| Crystal | Case | Functional | Remark | Result |
|---|---|---|---|---|
| surface-chlorinated monoclinic HfO2(-111), Cl coverage 2.3 terminal + 6.9 bridging per nm² | one impact of a neutral 15 eV Ar atom, incident along the normal, aimed at a point 0.1 Å from the highest Hf atom, on a line that passes 0.10 Å from Hf at the top and 1.27 Å from O 1.5 Å below the top, slab at 0 K | PBEsol molecular dynamics | not checked against measurements; one trajectory, not a mean | reflected Ar kinetic energy 5.39 eV; ratio of outgoing to incoming kinetic energy for scattered argon 36.0 % |
| initially bare W(110) after adding 14.2 F per nm² | one impact of a neutral 25 eV Ar atom, incident along the normal, aimed at a point 0.1 Å from the middle of the widest gap between the top atoms, on a line that passes 1.92 Å from F 1.6 Å above the top and 1.74 Å from F 1.2 Å above the top, slab at 0 K | r2SCAN molecular dynamics | not checked against measurements; one trajectory, not a mean | reflected Ar kinetic energy 8.98 eV; ratio of outgoing to incoming kinetic energy for scattered argon 35.9 %; exit angle of the scattered Ar from the surface normal 11 degrees; lab-frame scattering angle of reflected Ar w.r.t. its incident direction 169 degrees |